alpha-cristobalite SiO2 (101) surface carrying 4.9 × 10¹⁴ single silanols/cm², band of the antisymmetric Si-O stretch of O bonded to two Si (one mode per cell) at the reacting site after the step O-H* + SiMe3(OMe) → O-SiMe2(OMe)* + CH4, cell area 1.6 nm² by r2SCAN+rVV10 (remark: not checked against measurements; the product may have lower forms) → surface-normal component of the infrared intensity per cell 340 km/mol
(2×1)-O on Mo(110), 0.5 ML, threefold hollow adsorption, band of the antisymmetric Mo-O stretch of O bonded to three Mo and Si (the lower in wavenumber of 2 such; one mode per cell) at the reacting site after the step SiMe3(NMe2) → SiMe3* + NMe2*, cell area 1.1 nm² by DFT-PBEsol (remark: not checked against measurements; the product may have lower forms) → surface-normal component of the infrared intensity per cell 0.3 km/mol
(10-10) face of AlN whose topmost Al atoms each carry one NH2 and whose topmost N atoms each carry one H, band of the bend of NH bonded to three Al (the 3rd highest in wavenumber of 4 such; 2 modes per cell) at the reacting site before the step N-H* + N-Hf(NH2)3* → (N)2Hf(NH2)2* + NH3 (earlier: HfCl4 binds at N-H and loses Cl as HCl, then NH3 replaces the grafted group's Cl with NH2, releasing HCl (three times)), cell area 0.9 nm² by rev-vdW-DF2 (remark: not checked against measurements) → surface-normal component of the infrared intensity per cell 36 km/mol
amorphous InGaZnO4 with 6.9 OH/nm², band of the In-O stretch of OH bonded to In and Zn (mixed with the Al-O stretch of O bonded to Al, Ga and In; Ga-O stretch of O bonded to Al, Ga and In; 2 modes per cell) at the reacting site after the step O-H* + O-AlMe2* → (O)2AlMe* + CH4 (earlier: AlMe3 monomer binds at O-H and loses Me as CH4), cell area 1.2 nm² by DFT-PBEsol (remark: not checked against measurements; one small patch, and a learned potential made the glass; another conformer than in r2SCAN+rVV10; the product may have lower forms; rough, from few k-points) → IR band intensity per simulation cell (sum over both field directions parallel to the surface) 150 km/mol
OH-covered monoclinic HfO2(-111) (2.3 terminal OH nm⁻², 2.3 bridging OH nm⁻²), band of the bend of OH bonded to two Hf (the highest in wavenumber of 6 such; one mode per cell) at the reacting site after the step O-H* + TaCl5 → O-TaCl4* + HCl, cell area 1.3 nm² by DFT-PBEsol (remark: not checked against measurements; the product may have lower forms; rough, from few k-points) → IR band intensity per simulation cell (sum over both field directions parallel to the surface) 110 km/mol
clean Si(001)-(2×1) surface, band of the C-B stretch of BH2 bonded to C and Si (mixed with the Si-C stretch of C bonded to B and three Si; one mode per cell) at the reacting site after the step BH3(g) → BH2* + H* (at the two atoms of one dimer (bare Si and bare C)), cell area 2.4 nm² by rev-vdW-DF2 (remark: not checked against measurements; the product may have lower forms) → surface-normal component of the infrared intensity per cell 10 km/mol
β-Si3N4(0001) with 6.0 NH2 and 6.0 NH per nm², band of the N-H stretch of weakly hydrogen-bonded NH bonded to two Si (one mode per cell) at the reacting site after the step N-H* + MoCl5 → N-MoCl4* + HCl, 1.5 nm² cell by DFT-PBEsol (remark: not checked against measurements; other bonds also changed, which the equation doesn't show; the product may have lower forms) → surface-normal component of the infrared intensity per cell 24 km/mol
H:Si0.5Ge0.5(100)-2×1 with both atoms of every dimer singly H-terminated, band of the symmetric C-H stretch of CH3 bonded to C (3 modes per cell) at the reacting site after the step Si-H* + Hf(NEtMe)4 → Si-Hf(NEtMe)3* + HNEtMe, cell area 1.2 nm² by DFT-PBEsol (remark: not checked against measurements; one random arrangement of the alloy; the product may have lower forms) → surface-normal component of the infrared intensity per cell 10 km/mol
bare iridium (111) substrate, band of the rock of CH3 bonded to C (mixed with the twist of CH2 bonded to C and Ir; the highest in wavenumber of 3 such; 2 modes per cell) at the reacting site after the step ZnEt* → Zn* + Et* (earlier: ZnEt2 dissociates at its bond to Et), cell area 1.0 nm² by r2SCAN+rVV10 (remark: not checked against measurements; noisy force constants; the product may have lower forms) → surface-normal component of the infrared intensity per cell 0.1 km/mol
Ge(100)-2×1 saturated with one OH and one H per dimer (OH groups aligned on one side of the row), band of the torsion of OH bonded to Ge (2 modes per cell), cell area 1.3 nm² by r2SCAN+rVV10 (remark: not checked against measurements) → surface-normal component of the infrared intensity per cell 14 km/mol
bare ruthenium (0001) substrate, band of the symmetric C-H stretch of CH3 bonded to three Ru (3 modes per cell) at the reacting site after the step AlMe2* → AlMe* + Me* (earlier: AlMe3 monomer dissociates at its bond to Me), cell area 1.0 nm² by DFT-PBEsol (remark: not checked against measurements; one Me had left the Al atom beforehand, which the equation doesn't show; the product may have lower forms) → surface-normal component of the infrared intensity per cell 0.8 km/mol
bare TiN(100) surface, band of the antisymmetric Ti-N stretch of N bonded to Mo and five Ti (mixed with the N-Mo stretch of Mo bonded to Cl, N and two O; the higher in wavenumber of 2 such; one mode per cell) at the reacting site after the step MoO2Cl2 → MoO2Cl* + Cl*, cell area 1.2 nm² by r2SCAN+rVV10 (remark: not checked against measurements; the product may have lower forms) → surface-normal component of the infrared intensity per cell 0.0 km/mol
bare copper (100) substrate, band of the Mo-O stretch of O bonded to Cu and Mo (one mode per cell) at the reacting site after the step MoO2Cl2 → MoO2Cl* + Cl*, cell area 1.0 nm² by r2SCAN+rVV10 (remark: not checked against measurements; the product may have lower forms) → surface-normal component of the infrared intensity per cell 4.4 km/mol
bare rhodium (111) substrate, band of the antisymmetric deformation of CH3 bonded to two Rh (the higher in wavenumber of 2 such; one mode per cell) at the reacting site after the step OMe* → O* + CH3* (earlier: OMe is adsorbed alone), cell area 1.0 nm² by rev-vdW-DF2 (remark: not checked against measurements; the product may have lower forms) → surface-normal component of the infrared intensity per cell 0.0 km/mol
hydroxylated α-Al2O3(0001), with 15.3 bridging OH per nm², band of the bend of CH bonded to two C (the 7th highest in wavenumber of 9 such; one mode per cell) at the reacting site after the step O-H* + SiPh(OMe)3 → O-SiPh(OMe)2* + MeOH, 1.4 nm² cell by rev-vdW-DF2 (remark: not checked against measurements; the product may have lower forms) → surface-normal component of the infrared intensity per cell 0.5 km/mol
(2×1)-O on W(110), 0.5 ML, threefold hollow adsorption, band of the umbrella of CH3 bonded to N (mixed with the antisymmetric deformation of CH3 bonded to N; 2 modes per cell) at the reacting site after the step SiMe3(NMe2) → SiMe3* + NMe2*, cell area 1.1 nm² by r2SCAN+rVV10 (remark: not checked against measurements; the product may have lower forms) → surface-normal component of the infrared intensity per cell 0.1 km/mol
(10-10) face of GaN whose topmost Ga atoms each carry one NH2 and whose topmost N atoms each carry one H, band of the rock of NH2 bonded to Ga (4 modes per cell) at the reacting site before the step N-H* + HfCl4 → N-HfCl3* + HCl, cell area 1.0 nm² by r2SCAN+rVV10 (remark: not checked against measurements) → surface-normal component of the infrared intensity per cell 1.3 km/mol
bare gold (111) substrate, band of the umbrella of CH3 bonded to Si (3 modes per cell) at the reacting site after the step SiMe3(NMe2) → SiMe3* + NMe2*, cell area 1.2 nm² by DFT-PBEsol (remark: not checked against measurements; the real surface's full reconstruction is left out; the product may have lower forms) → surface-normal component of the infrared intensity per cell 1.8 km/mol